Calculated properties

[DFT (LDA)] SrAg2SnSe4 (space group I-42m, No. 121): atomic volume = 25.3 Å^3/atom
[HSEsol] YZn2Sn2 (space group P4/nmm, No. 129): atomic volume = 22.1 Å^3/atom
[hybrid DFT (HSE06)] In4Sn4SbAs3 (space group P-43m, No. 215) (remark: doubtful: it includes the strain energy of another functional's geometry): enthalpy of formation = 0.26 eV per atom
[DFT (PBEsol)] ScPd2Co (space group P4/mmm, No. 123): calculated density = 9.103 g cm⁻³, mean distance to the closest neighbouring atom = 2.720 Å, lattice parameter a = 3.908 Å, length of lattice vector c = 3.783 Å, avg. NN distance at the Sc site (12 neighbors) = 2.734 Å